Calculations on gaseous GaF3 (name: gallium trifluoride) with binary-encounter-Bethe (BEB) theory on Hartree-Fock orbitals with an ωB97M-V threshold (remark: not checked against measurements; its ionization threshold is unsure) yield an electron impact energy at maximum σ_ion of 127 eV.
Calculations on a 2-atom Rh cluster on bare ZrN(100) (lowest flat-lying form) with r2SCAN+rVV10 yield a shortest Rh-Rh internuclear distance in the cluster of 2.74 Å, a d_min to surface N of 1.97 Å, a net Bader charge of the cluster of -1.33 e, a net Hirshfeld spin moment of the cluster of 0.6 μB and a metal–support adhesion energy of the whole cluster, with the free cluster held in its adsorbed shape (positive if bound) of 7.92 eV.
With r2SCAN on r2SCAN+rVV10 geometries, we obtain for an unsupported 6-cation-layer HfO2 (100) slab cleaved from the antipolar Pbca phase (top and bottom surfaces each with 1 NH3 added per 26 Å², Miller indices of the 10.0 × 5.2 × 5.0 Å cell) (remark: not checked against measurements; sensitive to the arrangement of H) an absolute value of the vacuum-level discontinuity across the film of 0.01 eV.
With CCSD(T)//ωB97X-D3(BJ), we obtain for the gas-phase dissociative electron attachment e⁻ + CHF2CF2 → CHF2CF⁻ + F (parent molecule: 1,1,2,2-tetrafluoroethyl radical) (remark: not checked against measurements) a thermochemical threshold E_th(0 K) of 3.25 eV.